Computed values

| crystal | symmetry | functional | remark | result |
|---|---|---|---|---|
| RhCa2H5 | I4mm, No. 107 | r²SCAN shifted to the HSE06 gap | - | static refractive index n(0) 2.49; optical dielectric constant 6.19; refractive index at 589 nm 2.75; static electronic birefringence 0.390; birefringence at a wavelength of 589 nm 0.107; direct absorption onset at α = 1 μm⁻¹ 1.45 eV |
| ScYO3 | P6_3cm, No. 185 | r²SCAN shifted to the HSE06 gap | - | static refractive index n(0) 1.92; optical dielectric constant 3.70; refractive index at 589 nm 1.95; static electronic birefringence 0.033; birefringence at a wavelength of 589 nm 0.036; Abbe number (νd) 43 |
| W2AlTlO8 | P-3m1, No. 164 | r²SCAN shifted to the HSE06 gap | - | static refractive index n(0) 1.87; optical dielectric constant 3.48; refractive index at 589 nm 1.90; static electronic birefringence 0.043; birefringence at a wavelength of 589 nm 0.044; Abbe number (νd) 36 |
| K2TiSe3 | C2/c | r²SCAN+rVV10 shifted to the HSE06 gap | - | static refractive index n(0) 2.41; optical dielectric constant 5.82; refractive index at 589 nm 2.43; static electronic birefringence 0.423; birefringence at a wavelength of 589 nm 0.192; direct absorption onset at α = 1 μm⁻¹ 1.81 eV |
| Pt2Nd2O7 | Fd-3m, No. 227 | r²SCAN shifted to the HSE06 gap | 4f levels left out | static refractive index n(0) 2.41; optical dielectric constant 5.80; refractive index at 589 nm 2.52; Abbe number (νd) 16; direct absorption onset at α = 1 μm⁻¹ 3.25 eV; calculated E_onset − Eg 0.58 eV |
| MnCdCsCl6 | C2, No. 5 | r²SCAN+U+rVV10 shifted to the HSE06 gap | - | static refractive index n(0) 1.76; optical dielectric constant 3.10; refractive index at 589 nm 1.92; static electronic birefringence 0.166; birefringence at a wavelength of 589 nm 0.275; direct absorption onset at α = 1 μm⁻¹ 2.10 eV |
| Ni2P2O7 | C2/m, No. 12 | r²SCAN+U shifted to the HSE06 gap | - | static refractive index n(0) 1.74; optical dielectric constant 3.01; refractive index at 589 nm 1.75; static electronic birefringence 0.019; birefringence at a wavelength of 589 nm 0.021; Abbe number (νd) 58 |
| NbMoO4 | Cmmm | r²SCAN+U shifted to the HSE06 gap | - | static refractive index n(0) 2.57; optical dielectric constant 6.61; refractive index at 589 nm 2.99; static electronic birefringence 0.453; birefringence at a wavelength of 589 nm 0.820; direct absorption onset at α = 1 μm⁻¹ 1.85 eV |
| MoTl6O12 | R-3, No. 148 | r²SCAN shifted to the HSE06 gap | - | static refractive index n(0) 2.56; optical dielectric constant 6.55; refractive index at 589 nm 2.88; static electronic birefringence 0.113; birefringence at a wavelength of 589 nm 0.089; direct absorption onset at α = 1 μm⁻¹ 1.92 eV |
| C7H5FO2 | P2_1/c, No. 14 | r²SCAN+rVV10 shifted to the HSE06 gap | - | static refractive index n(0) 1.77; optical dielectric constant 3.12; refractive index at 589 nm 1.82; static electronic birefringence 0.346; birefringence at a wavelength of 589 nm 0.394; Abbe number (νd) 20 |
| WPaO4 | I-4m2, No. 119 | r²SCAN+U shifted to the HSE06 gap | - | static refractive index n(0) 2.27; optical dielectric constant 5.15; refractive index at 589 nm 2.61; static electronic birefringence 0.188; birefringence at a wavelength of 589 nm 0.368; direct absorption onset at α = 1 μm⁻¹ 1.92 eV |
| NH4WCl6 | C2/c, No. 15 | r²SCAN+U+rVV10 shifted to the HSE06 gap | - | static refractive index n(0) 2.13; optical dielectric constant 4.53; refractive index at 589 nm 2.42; static electronic birefringence 0.087; birefringence at a wavelength of 589 nm 0.177; direct absorption onset at α = 1 μm⁻¹ 1.50 eV |